When the gas-phase EI fragmentation pathway IrCl3 + e⁻ → IrCl2 + Cl⁺ + 2e⁻ is calculated with ωB97M-V//ωB97X-D3(BJ) (remark: not checked against measurements), the thermochemical threshold energy at 0 K is 15.32 eV. We ran r2SCAN-D4//ωB97X-D3(BJ) on the gas-phase dissociative ionization e⁻ + Hf(OMe)2 → Hf(OMe) + OCH3⁺ (rearranged) + 2 e⁻ (remark: not checked against measurements) and found that its thermochemical threshold energy at 0 K is 12.26 eV.